Calculated properties

When ordered CdS0.5Se0.5 [No. 156] is calculated with HSE06@PBE, the calculated VBM–CBM gap is 1.44 eV.
When BrClCsIPb [No. 47] is calculated with PBE, the calculated VBM–CBM gap is 1.60 eV.
When GaO3Sc [No. 161] (-0.8% uniaxial deformation along [11-20]) is calculated with PBE, the calculated VBM–CBM gap is 3.59 eV.
When BiCs2F6Rb [No. 225] is calculated with PBE0@PBE, the calculated VBM–CBM gap is 6.88 eV.
We ran HSE03 on As4Si3 [No. 159] (-1.2% isotropic strain within the (0001) plane) and found that its calculated VBM–CBM gap is 0.63 eV.
When Sc2Se3 [No. 62] (-1% isotropic strain within the (100) plane) is calculated with PBE0, the calculated VBM–CBM gap is 1.70 eV. In experiments on unstrained Sc2Se3 (Fddd), the band gap is 2.13 eV.
We ran HSE06 on SnGe3SSe3 [Pm] and found that its calculated VBM–CBM gap is 1.16 eV.
When CrN3NbTi [No. 164] (P-3m1 configuration, 0% heteroatomic pairs) is calculated with MS2, the calculated VBM–CBM gap is 0.00 eV.